Computed values

Compound & Space group & System & Functional & Remark & Formation energy [eV] \\
\hline
PdPt$_7$Ge$_2$Si$_6$ & Pm & neutral missing Pt atom (site 2 of 7), 32-atom supercell, elemental reference states & r2SCAN+D3(BJ) & - & 2.43 \\
InSbSTe$_2$ & P1 & neutral missing Te atom (site 2 of 4), 30-atom supercell, elemental reference states & MS0 & doubtful: it includes the strain energy of another functional's geometry & 0.90 \\